According to perturbation theory (r²SCAN), Y4C3 (space group I-43d) (temperature: 600, bands: hse06, carriers: holes, doping: 19) has an electronic contribution to the dielectric constant as entered in AMSET of 13.8.
According to r2SCAN, Li2ThWN4 (space group Pc) has a ρ of 7.05 g/cm³, an energy above the lowest-energy combination of other phases of 74 meV/atom and a cohesion energy of 5.65 eV/atom.
At the r2SCAN level, Fe<sub>4</sub>Co<sub>4</sub>BeAl<sub>3</sub>Si<sub>4</sub> (space group No. 215) shows a heat of formation of -0.39 eV/atom.
According to r2SCAN, Gd<sub>6</sub>Si<sub>3</sub>B (space group No. 38) has a magnetic moment per atom of 4.71 Bohr magnetons per atom.
According to HSE06, PbZrS3 (space group Pnma) has a calculated bandgap energy of 1.46 eV.
According to r2SCAN, LaZnO (space group No. 166) has a ρ of 6.00 g/cm³, an energy above the lowest-energy combination of other phases of 124 meV/atom, a cohesion energy of 4.84 eV/atom and a density of states at the Fermi energy of 0.30 per eV per atom.
According to r2SCAN, copper aluminium disulphide (space group No. 112) has a magnetic moment per atom of 0.00 Bohr magnetons per atom.
At the r2SCAN level, LiRu<sub>7</sub>N (space group No. 44) shows a shear modulus μ of 144 GPa and a Young's modulus of 362 GPa.
According to r²SCAN+U, Na<sub>2</sub>Ni<sub>5</sub>CoO<sub>12</sub> (space group No. 10) has a bulk modulus B<sub>0</sub> of 77 GPa.
According to r2SCAN, the (010) face of Zn<sub>2</sub>Ga<sub>3</sub>N<sub>4</sub> (space group No. 55) has an IP of 3.78 eV.
At the r2SCAN level, Ti4SiN2 (space group Cmcm) shows a heat of formation of -1.44 eV/atom.
According to rev-vdW-DF2, ScAs<sub>2</sub>S<sub>2</sub> (space group No. 166) has a ρ of 4.15 g/cm³, an energy above the lowest-energy combination of other phases of 95 meV/atom and a density of states at the Fermi energy of 0.41 per eV per atom.
According to HSE06 with spin-orbit coupling where it matters, at 300 K, As2Se3 (space group C2) (carriers: electrons) has a HSE06 electron DOS mass of 0.77 m₀.
According to r2SCAN, InN (space group R3m) has a calculated bandgap energy of 0.00 eV. Experiment gives InN (P63mc) a band gap of 0.68 eV (300 K, direct).
According to Boltzmann equation in r²SCAN+rVV10, Sr<sub>3</sub>SnI<sub>2</sub> (space group No. 12) (temperature: 300) has a direction-averaged lattice contribution to the thermal conductivity at 300 K from Boltzmann transport theory at the r2SCAN level of 0.55 W m-1 K-1, a 300 K lattice thermal conductivity (LTC) in the lowest-κ direction from r2SCAN Boltzmann transport calculations of 0.51 W m-1 K-1, a ratio of κ<sub>L</sub> in the most conductive direction to that in the least conductive at 300 K (Boltzmann transport, r²SCAN) of 1.22, a mean phonon Γ/ω at 300 K (r2SCAN BTE) of 4.16 % and a wave-like tunneling fraction of the lattice thermal conductivity at 300 K from the Boltzmann transport equation with r2SCAN of 20.77 %.
According to r²SCAN+rVV10, the (31-2) surface of InGaSe3 (space group Cm) (remark: may be polar) has an E<sub>surf</sub> of 0.54 J m⁻².
According to r2SCAN, the (041) face of Ti<sub>3</sub>Ge (space group No. 63) has a work function φ of 3.79 eV.
According to r²SCAN+rVV10, Ca<sub>3</sub>HfSn<sub>2</sub>N<sub>6</sub> (space group No. 164) has a heat of formation of -1.10 eV/atom.
According to r²SCAN+rVV10, Ca<sub>2</sub>HgSb<sub>2</sub> (space group No. 36) has a cell volume per atom of 29.0 A^3/atom.
According to r2SCAN, W<sub>5</sub>B<sub>4</sub>C (space group No. 115) has a ρ of 15.53 g/cm³, an energy above the lowest-energy combination of other phases of 88 meV/atom, a cohesion energy of 7.47 eV/atom and a density of states at the Fermi energy of 0.35 per eV per atom.
According to r²SCAN+rVV10, MgZrOsSn (space group No. 216) has a calculated bandgap energy of 0.79 eV.
At the HSE06 level, MgCd<sub>7</sub>Te<sub>16</sub> (space group No. 148) shows a calculated bandgap energy of 1.13 eV.
At the r2SCAN level, PtZn<sub>4</sub> (space group No. 87) shows a shear modulus μ of 54 GPa and a Young's modulus of 144 GPa.
According to PBE0, Be<sub>2</sub>GeO<sub>4</sub> (space group No. 122) has a calculated bandgap energy of 6.77 eV.
According to r2SCAN, SrGd<sub>2</sub>ThAs<sub>4</sub> (space group No. 13) (remark: the magnetic order is undecided) has a highest magnetic moment on any atom of 7.04 μB, a magnetisation μ<sub>0M</sub> of 0.00 T and an energy of the lowest non-ferromagnetic order relative to the ferromagnetic state of -3 meV per magnetic atom.
At the r2SCAN level, ZrWCo (space group Imma) shows a bulk modulus B<sub>0</sub> of 181 GPa.
According to r2SCAN, the (120) face of bismuth tungsten oxide (space group No. 29) (remark: perhaps lowered by a distortion) has an E<sub>surf</sub> of 0.68 J m⁻².
According to r²SCAN+U, NiPdO2 (space group Pmmm) has a bulk modulus B<sub>0</sub> of 196 GPa.
According to r2SCAN, dimagnesium silicate (space group No. 164) has a bulk modulus B<sub>0</sub> of 125 GPa. As measured, Mg2SiO4 (α, olivine, Pnma) has a bulk modulus of 128.6 GPa (ultrasonic).
According to AMSET (r²SCAN's bands fitted to HSE06's, with spin-orbit coupling), Cd<sub>2</sub>SnGeO<sub>6</sub> (space group No. 146) (temperature: 300, bands: hse06, carriers: electrons, doping: 19) has a S (AMSET, n<sub>e</sub> = 10¹⁹ cm⁻³, T = 300 K) of -110 μV/K, an AMSET-calculated power factor (PF) at 300 K, maximised over electron concentration of 3.5 μW/(cm K²), an AMSET power factor at 300 K and optimal electron doping along the most favourable axis of 3.5 μW/(cm K²), an n-type power factor anisotropy at 300 K (AMSET, best-axis peak over worst-axis value at the same doping) of 1.0 and a ZT at optimal n-type doping (T = 300 K, assumed κ<sub>L</sub>) of 0.09.
According to r²SCAN+rVV10, KPS<sub>2</sub> (space group No. 9) has a bulk modulus B<sub>0</sub> of 20 GPa.
According to r2SCAN, the (201) face of RuOsSi<sub>4</sub> (space group No. 64) (remark: may be polar) has an E<sub>surf</sub> of 2.08 J m⁻².